Cu6Pt (I4/mmm, #139) by PET-OMat-S (machine-learned potential) -> lowest optical phonon at the zone centre (negative if imaginary) 70.79 cm⁻¹
Co3RhMn4 (I4/mmm, #139) by PET-OMat-S (machine-learned potential) -> lowest optical phonon at the zone centre (negative if imaginary) 163.0 cm⁻¹
RuIrCuAl (P4mm) by PBEsol -> lowest optical phonon at the zone centre (negative if imaginary) 154.2 cm⁻¹
Al5Ni4Ti (P4/mmm, #123) by PET-OMat-S (machine-learned potential) -> lowest optical phonon at the zone centre (negative if imaginary) 91.81 cm⁻¹
Hf5Se4 (I4/m, #87) by PBEsol -> lowest optical phonon at the zone centre (negative if imaginary) 74.79 cm⁻¹
Zn5Zr4Hf (P4/mmm, #123) by PBEsol -> lowest optical phonon at the zone centre (negative if imaginary) 58.50 cm⁻¹
LaYSeS (R3m) by PBEsol -> lowest optical phonon at the zone centre (negative if imaginary) 122.5 cm⁻¹
CuNiTa (P-6m2, #187) by PET-OMat-S (machine-learned potential) -> lowest optical phonon at the zone centre (negative if imaginary) 89.95 cm⁻¹
W2Ca3N6 (I4/mmm, #139) by MACE-MPA-0 (machine-learned potential) -> lowest optical phonon at the zone centre (negative if imaginary) -69.52 cm⁻¹
Zn2CdMg2Te5 (I-4m2, #119) by PBEsol -> lowest optical phonon at the zone centre (negative if imaginary) 32.76 cm⁻¹
AlCsSe2 (Ama2, #40) by PBEsol -> lowest optical phonon at the zone centre (negative if imaginary) 21.14 cm⁻¹
IrYCa (F-43m, #216) by PBEsol -> lowest optical phonon at the zone centre (negative if imaginary) 134.0 cm⁻¹
Al5CuMn4 (P4/mmm, #123) by MACE-MPA-0 (machine-learned potential) -> lowest optical phonon at the zone centre (negative if imaginary) 81.23 cm⁻¹
Mg7Pd2Ag (P3m1) by PBEsol -> lowest optical phonon at the zone centre (negative if imaginary) 53.78 cm⁻¹
Cu4Co3 (R3m, #160) by MACE-MPA-0 (machine-learned potential) -> lowest optical phonon at the zone centre (negative if imaginary) 51.72 cm⁻¹
Sc4Y5Mg (P4/mmm, #123) by MACE-MPA-0 (machine-learned potential) -> lowest optical phonon at the zone centre (negative if imaginary) 43.47 cm⁻¹
Y2SbTe (P4/mmm) by PET-OMAD-S (machine-learned potential) -> lowest optical phonon at the zone centre (negative if imaginary) 50.92 cm⁻¹
Al5Ni4Rh (P4/mmm, #123) by PBEsol -> lowest optical phonon at the zone centre (negative if imaginary) 91.04 cm⁻¹
W2MoCo3 (Pmm2) by PET-OMat-S (machine-learned potential) -> lowest optical phonon at the zone centre (negative if imaginary) 60.25 cm⁻¹
HgN2 (C2/m, #12) by SOGGA (remark: doubtful) -> lowest optical phonon at the zone centre (negative if imaginary) -38.47 cm⁻¹
FeAu4 (I4/mmm) by PBEsol -> lowest optical phonon at the zone centre (negative if imaginary) 48.23 cm⁻¹
OsK2CsO4 (I-4m2, #119) by MACE-MPA-0 (machine-learned potential) -> lowest optical phonon at the zone centre (negative if imaginary) -55.00 cm⁻¹
Zn2SrF6 (C2/m, #12) by PET-MAD-S 1.6 (machine-learned potential) -> lowest optical phonon at the zone centre (negative if imaginary) 71.32 cm⁻¹
MgAu2ZnAl (P3m1) by PBEsol -> lowest optical phonon at the zone centre (negative if imaginary) 70.74 cm⁻¹